DFT results

We ran transition-state theory with Eckart tunneling on r2SCAN-D4//ωB97X-D3(BJ) on the gas-phase reaction MoOF₄ + N₂H₄ → MoO(NH₂NH)F₃ + HF (remark: the same calculation in ωB97M-V missed its lab check on rates) and found that its log10 of the rate constant in cm³ molecule⁻¹ s⁻¹ (100 °C, high-pressure limit) is -13.0, its log10 of the rate constant in cm³ molecule⁻¹ s⁻¹ (200 °C, high-pressure limit) is -13.4, its log10 of the rate constant in cm³ molecule⁻¹ s⁻¹ (300 °C, high-pressure limit) is -13.5 and its log10 of the rate constant in cm³ molecule⁻¹ s⁻¹ (400 °C, high-pressure limit) is -13.6.
We ran transition-state theory on rev-vdW-DF2//r2SCAN+rVV10 on HCOOH adsorbed on amorphous Si₃N₄ surface with 4.3 NH₂ nm⁻² and 4.3 NH nm⁻² (surface cell area 1.16 nm², p = 10 Pa) (remark: not checked against measurements; one patch of a glass that a learned potential made; the slab has a lower form) and found that its log10 of the equilibrium fractional coverage by the intact molecule, ignoring reactions (250 °C) is -4.5.
When gaseous GeH2(NH2) (name: amidodihydridogermanium) is calculated with r2SCAN-D4//ωB97X-D3(BJ) (remark: not checked against measurements), the vertical ionization energy is 7.83 eV, the adiabatic ionization energy is 6.97 eV, the vertical electron affinity is 0.51 eV, the adiabatic electron affinity is 1.29 eV and the anion vertical detachment energy is 2.09 eV.
We ran RPBE//rev-vdW-DF2 on the (10-10) surface of Ti5Si3 (P63/mcm) (outer planes as cut: Si2/Si2/Ti2/Ti2 at depths of 0.0/1.4/1.8/2.3 Å) (remark: not checked against measurements) and found that its surface energy (at mid-range chemical potentials) is 3.34 J/m².
When W vacancy (V_W) in amorphous W₄N (site-averaged) is calculated with PBEsol on r2SCAN geometries (remark: not checked against measurements; a learned potential made the glass; sites were chosen for an easy hop of the host's atom), the barrier for a neighbouring W atom to hop in is 0.67 eV.
We ran scalar-relativistic MP2 on an isolated pair of neutral Br and Sb atoms (lowest electronic state found, relative to the separate atoms) (remark: not checked against measurements) and found that its interaction energy (1.6 Å apart) is 17.28 eV, its interaction energy (1.8 Å apart) is 5.674 eV, its interaction energy (2 Å apart) is 0.396 eV, its interaction energy (2.2 Å apart) is -1.782 eV and its interaction energy (2.4 Å apart) is -2.467 eV.
We ran DFT (r2SCAN) on V_O + S near the interface of a-SiO₂ on a-InGaZnO₄ (model 2) (within non-crystalline InGaZnO₄, 1.2 Å from interface no. 1) (remark: one site in one model; one charge is only metastable; the glass itself may hold the carrier; includes a wider rearrangement of the stack; the same calculation in HSE06 missed its lab check) and found that its transition level above valence band of amorphous InGaZnO4 (+1/0) is -0.13 eV.
We ran optB88-vdW//rev-vdW-DF2 on an adlayer of atomic Ir on Si-terminated IrSi(011) (axes b < a < c) (1.57 nm² cell) (remark: not checked against measurements) and found that its mean formation energy per adsorbate (0.6 per nm², against Ir(s)) is 1.10 eV, its mean formation energy per adsorbate (17.8 per nm², against Ir(s)) is 0.47 eV and its mean formation energy per adsorbate (19.1 per nm², against Ir(s)) is 0.48 eV.
When the gas-phase reaction Ti(NH2)3(NMe2) → Ti(NH2)3 + NMe2 is calculated with CCSD(T)//PBE0-D3(BJ) (remark: not checked against measurements), the bond dissociation enthalpy at 298 K is 329.9 kJ/mol.
When an isolated Rh adatom at an Sn-alloyed A-type step edge on Rh(111) (Sn in alternate edge sites) is calculated with transition-state theory on r2SCAN+rVV10 with PBEsol's prefactor (remark: this method missed its lab check on barriers; the slab's magnetism may be an artefact; the added element's arrangement is assumed), the rate per path of hopping along the step's foot (25 °C) is 34 s⁻¹, the rate per path of hopping along the step's foot (100 °C) is 5800 s⁻¹, the rate per path of hopping along the step's foot (250 °C) is 2e+06 s⁻¹ and the rate per path of hopping along the step's foot (400 °C) is 5.1e+07 s⁻¹.
We ran HSE06-D3(BJ)//r2SCAN+rVV10 on the reaction ZrCl3* + F* + SiCl4(g) → ZrCl4* + SiFCl3(g) at a top Zr atom (originally bonded to 6 F) on ZrF₄(-111) in the β phase (surface unit cell of 1.80 nm²) (remark: not checked against measurements; a state may be metastable) and found that its reaction energy of the ligand's uptake is 0.28 eV.
We ran r2SCAN+rVV10//rev-vdW-DF2 on Al(C₂H₅)₃F on the Al/Ir-terminated (110) surface of IrAl (remark: the same calculation in rev-vdW-DF2 missed its lab check; a bond is so stretched that an adsorbate may be little more than its pieces) and found that its formation energy (against Al(s), CH4(g), HF(g) and H2(g)) is 1.01 eV.
When the reaction SiPh(OMe)3 → C9H13O3Si* + H* (by C-H scission; SiPh(OMe)3 = trimethoxy(phenyl)silane) on bare Cu(111) surface (surface cell area 1.48 nm², p = 10 Pa) is calculated with transition-state theory on optB88-vdW//r2SCAN+rVV10 (remark: r2SCAN+rVV10 missed its lab check on sticking probabilities; assumes that the H is carried off), the log10 of the net rate per site in s⁻¹, ignoring competing reactions (150 °C) is -6.2, the log10 of the net rate per site in s⁻¹, ignoring competing reactions (250 °C) is -5.5, the log10 of the net rate per site in s⁻¹, ignoring competing reactions (350 °C) is -5.0 and the log10 of the net rate per site in s⁻¹, ignoring competing reactions (450 °C) is -4.5.
We ran r2SCAN ΔSCF on HSE06 geometries on a Zr atom (bonded to 5 O at 1.97 to 2.26 Å and 1 H at 1.97 Å; bonded to the added H; 0.9 Å into the amorphous ZrO2 from the interface) at interstitial H (charge -1; 0.1 Å into the amorphous Al2O3 from the interface) in a stack of amorphous Al₂O₃ capped with amorphous ZrO₂ (remark: atoms' shifts narrowly missed their lab check; one small model of the interface) and found that its core-level Zr 3d binding-energy shift (relative to the same atom without the defect) is -0.43 eV.
When the reaction C3H9OSi* + H* → C3H10OSi at a full inhibitor layer of hexamethyldisilazane (bound by SiMe3(NHSiMe3) + H* → SiC3H9* + SiC3H11N; 2.7 per nm²) on amorphous Al₂O₃ surface with an OH density of 7.2 nm⁻² (1.11 nm² surface unit cell) is calculated with rev-vdW-DF2//r2SCAN+rVV10 (remark: r2SCAN+rVV10 missed its lab check on layers' densities and losses; one patch of a glass that a learned potential made; the slab has a lower form), the activation barrier is 0.38 eV, the reaction energy (to the adsorbed products) is 0.22 eV, the reaction energy (to the separated products) is 1.17 eV and the desorption energy of the gaseous product is 0.95 eV.
We ran ωB97M-V//r2SCAN+rVV10 on the reaction Mo(C6H6)(C6H6·H)* + H2 → MoH(C6H6)(C6H6·H)* + H* (with that H on an atom that held the fragment, and then MoC12H14 leaves to the gas) on amorphous SiO2 with 4.1 OH per nm², carrying the product of O-H* + Mo(C6H6)2 → O-Mo(C6H6)(C6H6·H)* (1.45 nm² surface unit cell) (remark: not checked against measurements; a lower path may exist; one patch of a glass that a learned potential made; the precursor's own reaction is doubtful; the slab has a lower form) and found that its activation barrier (from the adsorbed state) is 0.68 eV and its transition-state energy (relative to the separated reactants) is 0.57 eV.
When the gas-phase reaction SbCl3(OMe2) → SbCl3 + Me2O is calculated with ωB97M(2)//PBE0-D3(BJ) (remark: not checked against measurements; a ligand is only loosely held), the bond dissociation enthalpy at 298 K is 36.8 kJ/mol.
When an isolated Cu adatom on Pd(111) is calculated with RPBE (remark: the same calculation in r2SCAN+rVV10 missed its lab check on barriers; the slab's magnetism may be an artefact), the hopping diffusion barrier in the easiest direction is 0.107 eV.
We ran r2SCAN-D4//ωB97X-D3(BJ) on the gas-phase dissociative ionization e⁻ + InMe2(iPr) → InMe2 + iPr⁺ + 2 e⁻ (remark: not checked against measurements) and found that its thermochemical threshold energy at 0 K is 9.38 eV.
We ran DFT (r2SCAN) on amorphous Ru50Ta50 (without spin) (remark: not checked against measurements; a learned potential made the glass; rough, from one cell) and found that its bulk modulus is 250 GPa.
We ran rev-vdW-DF2 on the reaction AlH3(N(CH3)3)* → AlH3* + N(CH3)3* on Al/Ni-terminated NiAl(110) precovered with 1.2 acac per nm² (1.64 nm² cell, acac: acetylacetonate) (remark: this method missed its lab check on clean surfaces' barriers; only an estimate, as no saddle converged; the clean surface's cell may differ in width; the clean surface's value is doubtful) and found that its energy of the transition state less that on the clean surface, both relative to the gas is -0.06 eV.
When wurtzite AlN with Zn on 8.33% of the cation sites and Hf on 8.33% of the cation sites ((0001) film at -3% biaxial strain, one quasi-random Al40Zn4Hf4N48 cell) is calculated with DFT (r2SCAN) (remark: not checked against measurements), the static permittivity perpendicular to c (at fixed strain) is 8.23 and the static permittivity along c (at fixed strain) is 10.52.
We ran TASK on an O vacancy near the Al₂O₃/4H-SiC(0001) interface (0.8 Å into the amorphous Al2O3 from interface 1, the Si face, (0001), of 4H-SiC against Al2O3, at a site bonded to 1 Al + 1 Si) (remark: one site in one model; shallow levels aren't counted; includes a wider rearrangement of the stack; a lower structure may be missing) and found that its stable charge with the Fermi level at the VBM of 4H-SiC is 2 e and its stable charge with the Fermi level at the CBM of 4H-SiC is 0.00 e.
We ran ωB97M-V/C-PCM//B3LYP-D4 on the oxidation of the Ge–Ge bond in the germanium cluster model GeH₂F–GeH₃ by peracetic acid in aqueous solution (explicit solvation by 3 extra waters, 1 molar etchant, oxidation in more than one elementary step) (remark: this method missed its lab check; probably too high, as this functional overestimates saddles with a long O-O bond; ωB97M-V's barriers for Ge and SiGe are far above those from measured etch rates) and found that its Gibbs energy barrier at 25 °C (largest rise from the reactants or any minimum reached first) is 133.7 kJ/mol and its log10 of the Eyring rate per bond in s⁻¹ (25 °C, 1 mol/L of etchant) is -10.6.
When CH₃CH₂C(O)CHCCHCH(ads) on Ir(211) is calculated with optB88-vdW//rev-vdW-DF2 (remark: the same calculation in rev-vdW-DF2 missed its lab check), the formation energy (against CH4(g), H2O(g) and H2(g)) is 5.12 eV.
When the gas-phase dissociative electron attachment e⁻ + SiMe(OH)3 → SiMe(OH)2 + OH⁻ is calculated with ωB97M-V//ωB97X-D3(BJ) (remark: not checked against measurements), the thermochemical threshold energy at 0 K is 4.15 eV.
We ran RPBE//rev-vdW-DF2 on the loss of one H atom from adsorbed C₂H₄ to the Al/Rh-terminated RhAl(110) surface, leaving CH₂CH* and H* (remark: not checked against measurements) and found that its reaction energy (each species adsorbed separately) is 0.41 eV.
When the reaction AlH3(N(CH3)3)* → AlH3* + N(CH3)3* on Al-terminated θ-CuAl2(001) is calculated with RPBE//rev-vdW-DF2, the activation barrier from the adsorbed reactant is 0.73 eV and the energy of the transition state relative to the gas-phase reactant is -0.31 eV.
When the gas-phase reaction SiFCl3 → SiCl3 + F is calculated with a collision-limit estimate on ωB97M(2)//PBE0-D3(BJ) (remark: not checked against measurements), the log10 of an upper bound on the high-pressure rate constant in s⁻¹ (200 °C) is -53.2, the log10 of an upper bound on the high-pressure rate constant in s⁻¹ (300 °C) is -40.8 and the log10 of an upper bound on the high-pressure rate constant in s⁻¹ (400 °C) is -32.2.
When the reaction cyclo[C(CH3)(SiI3)CHCHCHCH]* → cyclo[C(CH3)(SiI2)CHCHCHCH]* + I* on Sc/Si-terminated ScSi(010) (axes c < a < b) is calculated with harmonic transition-state theory on optB88-vdW//rev-vdW-DF2 (remark: the same calculation in rev-vdW-DF2 missed its lab check on barriers; a pose with a barely broken bond is lower; the program warned about an electronic state; it probably has a faster way to split; no saddle, as the path falls straight to the products; a reactant or product has no intact minimum), the log10 of the backward rate constant in s⁻¹ (300 °C, per site at unit coverages) is 2.6.
When a free-standing (101) slab of tetragonal (P42/nmc) HfO₂ with 5 cation layers (2 oxygen per 45 Å² of each face exchanged for 2 fluorine apiece, indices for lattice parameters 3.6, 3.6 and 5.2 Å) is calculated with PBEsol on r2SCAN+rVV10 geometries (remark: not checked against measurements), the energy of the crystal that it was cut from relative to the bulk monoclinic (P21/c) phase is 134.8 meV per cation.
When a free-standing (101) film of 2 cation layers cut from tetragonal (P42/nmc) Hf0.5Zr0.5O2 (indexed on a 3.6 × 3.6 × 5.2 Å cell, Hf and Zr in alternate planes, bare) is calculated with r2SCAN+rVV10 (remark: not checked against measurements), the surface energy (mean of both faces) is 1.43 J/m², the energy relative to the bulk monoclinic (P21/c) phase is 1103.5 meV per cation, the energy of the crystal that it was cut from relative to the bulk monoclinic (P21/c) phase is 94.9 meV per cation and the magnitude of the difference between its faces' vacuum levels is 0.04 eV.